Calculated properties

| Crystal | System | Functional | Remark | Solute segregation energy from the preferred site in bulk rhodium (negative for binding) [eV] |
|---|---|---|---|---|
| B diffusion along the Σ9 (221)[1-10] symmetric tilt grain boundary in fcc Rh | - | DFT (r2SCAN) | this method missed its lab check | -1.08 |
| antimony interfacial diffusion at the coincidence-lattice interface of Rh(111) against Al-terminated Al₂O₃(0001) in its α phase | matched at 3:1 surface cells, rotated by 30°, Al2O3 strained by -2.2% and -2.2% | DFT (r2SCAN) | this method missed its lab check; an idealized interface; the cell's two interfaces act on each other across the thin layer | -0.92 |